Calculated properties

| compound | system | method | remark | result |
|---|---|---|---|---|
| amorphous form of InGaZnO₄ | O atom (bonded to 2 In and 2 Zn at 2.02 to 2.27 Å), defect-free, quenched sample 5 | HSE06 on r²SCAN geometries | such values missed their lab check; a learned potential made the glass | ¹⁷O quadrupolar coupling constant C_Q 2.65 MHz |
| low-k organosilicate glass (SiCOH) with a 1:3 CH3:Si ratio (Si₃₀C₁₀O₅₅H₃₀ supercell) | reaction Si-O + HF → Si-F + H-O of one molecule with one Si-O bond, mean over 3 typical bonds | r²SCAN on r²SCAN+rVV10 geometries | the same calculation in r2SCAN+rVV10 missed its lab check on reaction energies; the glass is a bond-switching model | product-state energy with the free molecule plus empty glass as the zero of energy (negative = more stable) 0.10 eV |
| gaseous AuMe3(py) | py: pyridine | PBE0-D3(BJ) | - | shortest Au-C bond length (center to ligand) 2.022 Å; longest Au–C coordination distance at the Au center 2.102 Å; r(Au-N) between the central atom and the ligand 2.153 Å; IAO atomic charge at the Au center 0.98 e; Bader charge of the central Au atom 0.51 e |
| wurtzite AlN with Mg on 12.5% of the cation sites and compensating vacancies on 4.17% of the N sites | stress-free, one quasi-random Al42Mg6N46 cell | r²SCAN+rVV10 | - | mean Born effective charge of Al, ⊥ c 2.50 e; mean transverse (Born) effective charge Z*_T of Al for displacement and polarization along c 2.63 e; mean Born effective charge of Mg, ⊥ c 1.81 e; mean transverse (Born) effective charge Z*_T of Mg for displacement and polarization along c 1.96 e; mean Born effective charge of N, ⊥ c -2.51 e; mean transverse (Born) effective charge Z*_T of N for displacement and polarization along c -2.66 e |